Computed values

GaAl3P3As (Cm, No. 8) (-1% biaxial strain in the (001) plane) was studied in GLLB-SC, where its mean electron mass equals 0.35 electron masses.
Within PBE+D3(BJ), Ga2NP (P-6m2, No. 187) is found to have a density of 4.426 g/cm³, a mean distance to the nearest neighbour of 2.110 Å, a lattice constant a of 3.655 Å, a lattice constant c of 5.981 Å and a mean distance from the Ga site to its 3 nearest neighbours of 2.110 Å.
VSnPtSe6 (P3m1, No. 156) (-1% biaxial strain in the (0001) plane) was studied in rev-vdW-DF2, where its net moment equals 0.13 μB per atom.
LiGaMo2O8 (P-1, No. 2) (-2.4% biaxial strain in the (010) plane) was studied in r²SCAN, where its energy relative to the unstrained cell equals 5.056 meV/atom and its mean in-plane stress, positive in tension equals -2.462 GPa.